{"compound": "aluminum nitride", "system": "Si_Al-Zr_Al complex, charge +1, spin 1/2, about C1 symmetry", "method": "DD-PBE0 on HSE06 geometries", "total spin population on the Al atoms [electrons]": 0.15, "total spin population on the N atoms [electrons]": 0.23, "total spin population on the Si atoms [electrons]": 0.01, "total spin population on the Zr atoms [electrons]": 0.61}
{"compound": "alpha-alumina", "system": "Ca_Al-Si_Al complex, charge +1, spin 1/2, about C1 symmetry", "method": "DD-PBE0 on HSE06 geometries", "total spin population on the Al atoms [electrons]": -0.02, "total spin population on the Ca atoms [electrons]": 0.01, "total spin population on the O atoms [electrons]": 1.00, "total spin population on the Si atoms [electrons]": 0.00}
{"compound": "ferroelectric orthorhombic hafnium oxide", "system": "Al_Hf-Ta_Hf complex, charge +1, spin 1/2, about C1 symmetry", "method": "hybrid DFT (HSE06)", "remark": "the electron may be partly the host's own", "total spin population on the Al atoms [electrons]": -0.01, "total spin population on the Hf atoms [electrons]": -0.02, "total spin population on the O atoms [electrons]": 1.03, "total spin population on the Ta atoms [electrons]": 0.00}